Calculations on TiNbWCu (#47) with r²SCAN yield an electron-phonon coupling constant λ of 0.527 and an electrons' mean free path at 300 K of 4.262 nm.

With r²SCAN, we obtain for ZrTaMoSi6 (P2) an electron-phonon coupling constant λ of 0.405 and an electrons' mean free path at 300 K of 7.581 nm.

With r²SCAN, we obtain for SrAlSi (Cmcm) (on the lattice of CaAlSi) an electron-phonon coupling constant λ of 0.456 and an electrons' mean free path at 300 K of 5.988 nm.

Calculations on Ru<sub>3</sub>RhAl<sub>4</sub> (#47) with r²SCAN yield an electron-phonon coupling constant λ of 0.328 and an electrons' mean free path at 300 K of 9.612 nm.

With GGA-PBEsol, we obtain for dhcp Pd (P63/mmc) (remark: doubtful) an electron-phonon coupling constant λ of 0.467.

With r²SCAN, we obtain for TiGe (#62) (on the lattice of TiSi) (remark: doubtful) an electron-phonon coupling constant λ of 0.095 and an electrons' mean free path at 300 K of 19.75 nm.

Calculations on LiAu<sub>2</sub>Si (#225) with r²SCAN (remark: doubtful: two programs disagree under PBEsol) yield an electron-phonon coupling constant λ of 1.541.

Calculations on Sr<sub>2</sub>Ga<sub>2</sub>Al (#71) with r²SCAN yield an electron-phonon coupling constant λ of 0.610 and an electrons' mean free path at 300 K of 3.509 nm.